Simulation summary

Compound, Case, Functional, Remark, net Bader charge of the aluminum atom in the ground state [e], Atoms-in-molecules (AIM) charge on Al with the core vacancy present and its charge counted [e]
amorphous Al₂O₃ surface at a coverage of 7.2 F atoms per nm², "surface Al atom (bonded to 2 F and 3 O; 1.6 Å below the adsorbate-free surface's top heavy atom; one of 2 alike) beside reacted BCl3 (split into BCl2 (on O) and Cl (on Al)), coverage 0.90 per nm²", r²SCAN on r²SCAN+rVV10 geometries, "one small patch, and a learned potential made the glass; the surface is metastable, as it has a lower form; other products may be lower", 2.52, 2.98